Calculated properties

r2SCAN predicts that tetragonal Pd2AgAu9 (P4/mmm) has an Im ε_inter at ħω = 3 eV of 8.2 and an Im ε_inter at ħω = 5 eV of 5.0.
r2SCAN predicts that orthorhombic Ca2IrB10 (Pbam) has an Im ε_inter at ħω = 3 eV of 7.4 and an Im ε_inter at ħω = 5 eV of 6.0.
r2SCAN gives monoclinic Pd8Al2Sn (C2/m) an Im ε_inter at ħω = 3 eV of 9.3 and an Im ε_inter at ħω = 5 eV of 5.7.
r2SCAN+rVV10 gives monoclinic Nb2WSeS5 (Cm) an Im ε_inter at ħω = 0.5 eV of 9.9, an Im ε_inter at ħω = 0.75 eV of 7.5, an Im ε_inter at ħω = 1 eV of 1.3, an Im ε_inter at ħω = 1.25 eV of 0.64, an Im ε_inter at ħω = 1.5 eV of 0.58 and an Im ε_inter at ħω = 2 eV of 0.94.
r2SCAN predicts that orthorhombic Nb12In3Al (Pmmm) has an Im ε_inter at ħω = 0.5 eV of 122, an Im ε_inter at ħω = 0.75 eV of 53, an Im ε_inter at ħω = 1 eV of 28, an Im ε_inter at ħω = 1.25 eV of 31, an Im ε_inter at ħω = 1.5 eV of 31 and an Im ε_inter at ħω = 2 eV of 26.
r2SCAN predicts that orthorhombic ScNi2Al5 (Immm) has an Im ε_inter at ħω = 0.5 eV of 38, an Im ε_inter at ħω = 0.75 eV of 32, an Im ε_inter at ħω = 1 eV of 33, an Im ε_inter at ħω = 1.25 eV of 27, an Im ε_inter at ħω = 1.5 eV of 29 and an Im ε_inter at ħω = 2 eV of 31.
r2SCAN gives Ta3S4 (P63/m) an Im ε_inter at ħω = 0.5 eV of 17, an Im ε_inter at ħω = 0.75 eV of 6.5, an Im ε_inter at ħω = 1 eV of 3.5, an Im ε_inter at ħω = 1.25 eV of 5.9, an Im ε_inter at ħω = 1.5 eV of 17 and an Im ε_inter at ħω = 2 eV of 11.
r2SCAN gives orthorhombic La3Au9In2 (Immm) an Im ε_inter at ħω = 3 eV of 8.9 and an Im ε_inter at ħω = 5 eV of 6.9.
r2SCAN predicts that monoclinic Nb2V3W2 (C2/m) has an Im ε_inter at ħω = 3 eV of 18 and an Im ε_inter at ħω = 5 eV of 17.
r2SCAN gives tetragonal HoRu2P2 (I4/mmm) an Im ε_inter at ħω = 0.5 eV of 27, an Im ε_inter at ħω = 0.75 eV of 22, an Im ε_inter at ħω = 1 eV of 24, an Im ε_inter at ħω = 1.25 eV of 21, an Im ε_inter at ħω = 1.5 eV of 17 and an Im ε_inter at ħω = 2 eV of 14.
r2SCAN gives orthorhombic ScAgGa2 (Cmcm) an Im ε_inter at ħω = 3 eV of 15 and an Im ε_inter at ħω = 5 eV of 7.9.
r2SCAN predicts that Nb5Mo3 (P4/mmm) has an Im ε_inter at ħω = 0.5 eV of 69, an Im ε_inter at ħω = 0.75 eV of 46, an Im ε_inter at ħω = 1 eV of 32, an Im ε_inter at ħω = 1.25 eV of 29, an Im ε_inter at ħω = 1.5 eV of 28 and an Im ε_inter at ħω = 2 eV of 26.
r2SCAN gives tetragonal La2MgInN (P4/mmm) an Im ε_inter at ħω = 3 eV of 9.2 and an Im ε_inter at ħω = 5 eV of 7.6.
r2SCAN gives tetragonal CaMgAgSn2 (I-4m2) an Im ε_inter at ħω = 0.5 eV of 9.7, an Im ε_inter at ħω = 0.75 eV of 6.7, an Im ε_inter at ħω = 1 eV of 8.1, an Im ε_inter at ħω = 1.25 eV of 11, an Im ε_inter at ħω = 1.5 eV of 19 and an Im ε_inter at ħω = 2 eV of 18.
r2SCAN gives orthorhombic MnCuSb2 (Amm2) an Im ε_inter at ħω = 0.5 eV of 62, an Im ε_inter at ħω = 0.75 eV of 49, an Im ε_inter at ħω = 1 eV of 34, an Im ε_inter at ħω = 1.25 eV of 26, an Im ε_inter at ħω = 1.5 eV of 25 and an Im ε_inter at ħω = 2 eV of 20.
r2SCAN predicts that orthorhombic Zr2Rh5In (Pbam) has an Im ε_inter at ħω = 3 eV of 26 and an Im ε_inter at ħω = 5 eV of 9.7.
r2SCAN+rVV10 predicts that rhombohedral PdGe2Te4 (R-3m) has an Im ε_inter at ħω = 0.5 eV of 56, an Im ε_inter at ħω = 0.75 eV of 25, an Im ε_inter at ħω = 1 eV of 34, an Im ε_inter at ħω = 1.25 eV of 59, an Im ε_inter at ħω = 1.5 eV of 36 and an Im ε_inter at ħω = 2 eV of 18.
r2SCAN gives hexagonal LaPd2 (P6/mmm) an Im ε_inter at ħω = 0.5 eV of 15, an Im ε_inter at ħω = 0.75 eV of 19, an Im ε_inter at ħω = 1 eV of 15, an Im ε_inter at ħω = 1.25 eV of 15, an Im ε_inter at ħω = 1.5 eV of 14 and an Im ε_inter at ħω = 2 eV of 21.
r2SCAN gives hexagonal CaMgAu (P-62m) an Im ε_inter at ħω = 3 eV of 4.6 and an Im ε_inter at ħω = 5 eV of 4.4.
r2SCAN gives hexagonal CuAl6Si2 (P-62m) an Im ε_inter at ħω = 0.5 eV of 141, an Im ε_inter at ħω = 0.75 eV of 101, an Im ε_inter at ħω = 1 eV of 67, an Im ε_inter at ħω = 1.25 eV of 59, an Im ε_inter at ħω = 1.5 eV of 51 and an Im ε_inter at ħω = 2 eV of 44.
r2SCAN predicts that Sc4Ni2Cu (R-3m) has an Im ε_inter at ħω = 3 eV of 11 and an Im ε_inter at ħω = 5 eV of 8.5.
r2SCAN gives tetragonal La2CuAu3Ga4 (P-4m2) an Im ε_inter at ħω = 3 eV of 8.0 and an Im ε_inter at ħω = 5 eV of 8.0.
r2SCAN predicts that Ca2ZnIn2 (C2/m) has an Im ε_inter at ħω = 0.5 eV of 42, an Im ε_inter at ħω = 0.75 eV of 28, an Im ε_inter at ħω = 1 eV of 26, an Im ε_inter at ħω = 1.25 eV of 25, an Im ε_inter at ħω = 1.5 eV of 28 and an Im ε_inter at ħω = 2 eV of 17.
r2SCAN gives tetragonal BaNbRhAs2 (I-4m2) an Im ε_inter at ħω = 3 eV of 12 and an Im ε_inter at ħω = 5 eV of 7.7.
r2SCAN predicts that Nb2RhIr9 (P4/mmm) has an Im ε_inter at ħω = 3 eV of 28 and an Im ε_inter at ħω = 5 eV of 10.
r2SCAN predicts that antiperovskite Gd3AlC has an Im ε_inter at ħω = 0.5 eV of 31, an Im ε_inter at ħω = 0.75 eV of 23, an Im ε_inter at ħω = 1 eV of 20, an Im ε_inter at ħω = 1.25 eV of 18, an Im ε_inter at ħω = 1.5 eV of 17 and an Im ε_inter at ħω = 2 eV of 18.
r2SCAN gives orthorhombic La2Pd3Ge5 (Ibam) an Im ε_inter at ħω = 0.5 eV of 80, an Im ε_inter at ħω = 0.75 eV of 50, an Im ε_inter at ħω = 1 eV of 32, an Im ε_inter at ħω = 1.25 eV of 23, an Im ε_inter at ħω = 1.5 eV of 21 and an Im ε_inter at ħω = 2 eV of 17.
r2SCAN gives tetragonal Hf2FePt (P4/mmm) an Im ε_inter at ħω = 0.5 eV of 44, an Im ε_inter at ħω = 0.75 eV of 29, an Im ε_inter at ħω = 1 eV of 21, an Im ε_inter at ħω = 1.25 eV of 18, an Im ε_inter at ħω = 1.5 eV of 17 and an Im ε_inter at ħω = 2 eV of 17.
r2SCAN gives monoclinic TiMoSb4 (Cm) an Im ε_inter at ħω = 3 eV of 23 and an Im ε_inter at ħω = 5 eV of 13.
r2SCAN predicts that Mg3RuRh2Sn3 (P-62m) has an Im ε_inter at ħω = 0.5 eV of 63, an Im ε_inter at ħω = 0.75 eV of 43, an Im ε_inter at ħω = 1 eV of 30, an Im ε_inter at ħω = 1.25 eV of 20, an Im ε_inter at ħω = 1.5 eV of 17 and an Im ε_inter at ħω = 2 eV of 15.
r2SCAN gives trigonal Y2AgGa3 (P3m1) an Im ε_inter at ħω = 3 eV of 15 and an Im ε_inter at ħω = 5 eV of 7.6.
r2SCAN predicts that Sc8P3NS3 (R-3m) has an Im ε_inter at ħω = 3 eV of 7.6 and an Im ε_inter at ħω = 5 eV of 7.0.